According to r2SCAN+rVV10, KZr4Cu2Si4P2Se2F [P-4m2] has a computed band gap of 0.0 eV.

At the r2SCAN+rVV10 level, TlDyP2Se6 [P21] shows an atomic volume of 26 A^3/atom.

At the DFT-r2SCAN level, trigonal Na8Zr18N27 [P-3m1, No. 164] shows a net magnetization of 0.0 μ_B/atom.

According to r2SCAN+rVV10, rhombohedral Cs7Sc15S18 [R-3, No. 148] has an atomic volume of 32 A^3/atom.

According to r2SCAN+rVV10, monoclinic NaAgMgSnO4(101) surface [P21/c, No. 14] has a surface energy σ of 1.0 J/m^2.

According to DFT-HSE06, CsSnGeSiP3 [C2/m] has a computed band gap of 1.9 eV.

According to DFT-HSE06, monoclinic HgV2TeO8 [P21/c, No. 14] has a computed band gap of 3.6 eV.

At the DFT-HSE06 level, rhombohedral MoGa3Al [R-3m, No. 166] shows a computed Eg (direct) of 0.22 eV.

According to DFT-r2SCAN, Sr3Ca3RhPd2 [Pnma] has a bulk modulus B0 of 36 GPa.

At the DFT-r2SCAN level, the (001) surface of BaCo2Si2 [I4/mmm] (another cut, no spin) shows a surface energy σ of 1.1 J/m^2.

At the r2SCAN+rVV10 level, triclinic Pr6OsBr10 [P-1, No. 2] shows an electron DOS mass of 1.53 m₀, a hole DOS mass of 2.62 m₀, a minimum energy separation to the next conduction band for states near the CBM of 0.15 eV, an effective electron mass mn* in the direction of lowest mass of 0.86 m₀, a heaviest principal electron mass of 11.53 m₀ and an energy separation between the CBM and the opposite-spin conduction band edge of 0.79 eV.

At the DFT-r2SCAN level, ilmenite NaSbO3 [R-3] shows an energy gain upon hole self-trapping of 0.98 eV and a single-particle level of the hole polaron measured from the VBM of 2.64 eV.

According to DFT-r2SCAN, trigonal EuHf17(CN2)9N17F [P3m1, No. 156] has a shear modulus of elasticity of 33 GPa and an E of 92 GPa.

At the DFT-r2SCAN level, Sn3GeO8 [Cmmm] shows a computed band gap of 1.7 eV.

According to DFT-r2SCAN, CaIr2Si2 [I4/mmm] has a net magnetization of 0.0 μ_B/atom.

At the r2SCAN+U level, monoclinic SrBi2O4 [C2/m, No. 12] shows a bulk modulus B0 of 21 GPa.

At the r2SCAN+rVV10 level, cubic MgNiTe [F-43m, No. 216] shows an atomic volume of 18 A^3/atom.

At the r2SCAN+rVV10 level, cubic PtInSn(211) surface [F-43m, No. 216] shows a surface energy σ of 1.2 J/m^2.

According to DFT-r2SCAN, an interstitial H atom in orthorhombic Mn11Ge8 [Pnma, No. 62] has a binding energy for single-H insertion of 0.15 eV, a relaxation volume of one H interstitial of 2.6 Å3, a total magnetic moment of the cell with one extra H atom relative to the pristine cell of -0.01 μB and a net moment loss −ΔM on addition of one H atom of 0.01 μB.

At the DFT-r2SCAN level, monoclinic Ni2SnTe2Se [P21, No. 4] shows a net magnetization of 0.0 μ_B/atom.

At the DFT-r2SCAN level, TiTaW3Cd [P4/nmm] shows a bulk modulus B0 of 170 GPa.

At the r2SCAN+rVV10 level, rhombohedral InSn2Sb [R3m, No. 160] shows a bulk modulus B0 of 45 GPa.

At the DFT-r2SCAN level, tetragonal ThPd3Au4(113) surface [P4mm, No. 99] shows a surface energy σ of 1.1 J/m^2.

According to DFT-r2SCAN, cubic Ag3Sc2V3O12 [Ia-3d, No. 230] (face: (0 0 1)) has an E_surf of the energetically most favourable (001) termination of 0.71 J/m^2.

According to DFT-r2SCAN, triclinic PdAl3F12(10-2) surface [P-1, No. 2] has a surface energy σ of 0.8 J/m^2.

At the DFT-r2SCAN level, monoclinic CaRh3As2(11-3) surface [C2/m, No. 12] shows a surface energy σ of 1.2 J/m^2.

At the DFT-r2SCAN level, the (100) surface of LuScCu4 [F-43m] (remark: on (100), C next to Lu and Sc, H to Cu, Lu and Sc) shows a r2SCAN energy of CH4 fragments coadsorbed on neighboring sites of -0.92 eV.

According to DFT-r2SCAN, orthorhombic Ba3ZnO4(111) surface [Cmm2, No. 35] (remark: perhaps lowered by a distortion) has a surface energy σ of 0.6 J/m^2.

At the DFT-r2SCAN level, hexagonal KScSe2 [P63/mmc, No. 194] shows a mass density of 3.85 g/cc and an atomisation energy per atom of 4.36 eV atom⁻¹.

According to DFT-r2SCAN, orthorhombic Na2CrO4(010) surface (no spin) has a surface energy σ of 0.3 J/m^2.

In the lab, PtS2 (P-3m1) shows a band gap of 0.95 eV (layer-type structure). At the DFT-HSE06 level, 1T-PtS2 shows a computed band gap of 0.8 eV.

According to DFT-HSE06, AgCdBeAlS4 [Pc] has a computed band gap of 3.4 eV.